intermetallic SrIrZn₂ (112̄0) surface (space group R3̄m), thickness t = 10.7 Å by DFT-LDA => DOS within ~0.2 eV of E_F 0.565 states/eV per atom
strontium copper selenide SrCu₂Se₂ (space group P3̄m1), (112̄0) facet, thickness t = 4.1 Å by r2SCAN+D3(BJ) => E_surf 0.6 J/m²
intermetallic CaSc₄Ga₅ (110) surface (space group P4/mmm), thickness t = 9.5 Å by PET-OMat-S (machine-learned potential) => E_surf 0.9 J/m²
Ga₃AlSeTe₅ (010) surface (space group Cm), thickness t = 4.1 Å by HSE => EA 3.7 eV
intermetallic SrZn₃ (100) surface (space group C2/m), thickness t = 10.6 Å by r2SCAN+rVV10 => E_surf 0.9 J/m²
indium germanide In₂Ge (space group Fm3̄m) by GGA-PBEsol (remark: doubtful) => DOS within ~0.2 eV of E_F 0.235 states/eV per atom
Ag₂Ga₂Se₃Po (space group C2), As at the Se position (site 1 of 2), 1 of 12 replaced by r²SCAN => a-axis length 12.96 Å, cell length b 5.978 Å, length of lattice vector c 6.223 Å, average nearest-neighbor distance at the 4-coordinate dopant site 2.477 Å, relative variation of the volume per atom -0.242 %
intermetallic SrMgAu₂Zn₂ (space group P3̄m1) by GGA-PBEsol => calculated energy band gap 0.0 eV
intermetallic RuRh₄ (101̄1) surface (space group R3̄m), thickness t = 6.9 Å by HSE => work function φ 4.5 eV
Zr2TiZn3 (space group P4/mmm), (101) surface, 6.1 Å film by HISS => DOS within ~0.2 eV of E_F 0.879 states/eV per atom
indium silicide In₄Si (space group P1̄) by HSE => DOS within ~0.4 eV of E_F 0.364 states/eV per atom
scandium indium gallium oxide ScIn₂GaO₆ (space group Cm), neutral Ga-on-In antisite defect (site 1 of 2), calculated in a cell of 30 atoms by HLE17 => calculated widest band gap in the vicinity of the Fermi level 2.756 eV, calculated energy gap between occupied and unoccupied states 2.756 eV
iron copper antimonide Fe₃CuSb₁₂ (space group R3̄), neutral Fe vacancy, calculated in a cell of 32 atoms by GGA-PBEsol (remark: doubtful) => M_tot per cell 0.000 μ_B
molybdenum vanadium telluride MoVTe₄ (space group Cm), free-standing 2D crystal, 1 ML by r2SCAN+D3(BJ) (remark: doubtful) => work function φ 4.9 eV
chalcostibite CuSbS2 (space group Pnma), Pt substituting for Cu, 1 in 8 by r2SCAN+D3(BJ) => substitution energy 1.1 eV
Y2Co2Zn (space group P4/mbm), Li substituting for Zn, 1 in 6 by HSE (remark: doubtful: it relaxed to a cell whose proportions differ from the given one's by over 8%) => DOS within ~0.4 eV of E_F 0.449 states/eV per atom, spin polarisation near the Fermi level -1.84 %, M_tot per cell 10.94 μ_B, largest single-site spin moment (m_max) 1.813 μ_B